Computed values

[PBEsol] Fe2 Pt1 Rh5 in I4/mmm: electronic DOS in a window of about ±0.2 eV centered on the Fermi energy = 0.982 states/eV per atom, electron spin polarization in an energy window around E_F = 24.89 %, maximum local spin moment = 2.999 μ_B, E_MCA (positive: easy axis, negative: easy plane) = -0.087 meV atom⁻¹, MAE density (easy axis if positive) = -1.048 MJ/m³, orbital moment of the most magnetic element = 0.060 μ_B
[HSE06+D3] C₈H₇SbSe₂ in P2₁: calculated min. direct gap = 1.383 eV
[revTPSS] Li3 Pd2 Pt1 Si3 Y3 in Imm2 (remark: doubtful): electron effective mass m* = 0.72 m0
[PBEsol] Ag2 Cl6 Pu1 in C2/m: lowest zone-centre optic mode frequency (negative when imaginary) = 34.49 cm⁻¹
[PBEsol] Cd3 Hg1 Te8 Zn4 in R3m: V/N = 31.1 Å³/atom
[PBEsol] GeIrF6 in R-3 (remark: doubtful: this method may have relaxed the cell to another structure than the given one): electronic DOS in a window of about ±0.4 eV centered on the Fermi energy = 0.614 states/eV per atom
[HSE06] Ba3 O1 S4 Si1 in R3m, under an applied pressure of 2 GPa: a-axis length = 9.159 Å, length of lattice vector c = 9.960 Å, density = 4.023 g cm⁻³, mean NN distance = 2.319 Å, shortest S–X distance (X in the first shell) = 2.115 Å, distance from S to its farthest first-shell neighbor = 3.495 Å
[N12] Al2 O7 Ti2 in Fd3̄m: V/N = 9.6 Å³/atom
[HSE12] CaAuAs in P-62m (remark: doubtful: it includes the strain energy of another functional's geometry): ΔE (vs. P6̄m2 phase) = 12.20 meV atom⁻¹
[HISS] Cr1 Fe1 H1 in Pmma: calculated energy gap = 0.00 eV
[SevenNet-0 (machine-learned potential)] Al1 Ir6 Zn5 in Immm, uniaxial [100] strain of -2%: V/N = 13.9 Å³/atom
[PET-OMat-S (machine-learned potential)] V4CrNi3 in P4/mmm: formation energy = -0.05 eV/atom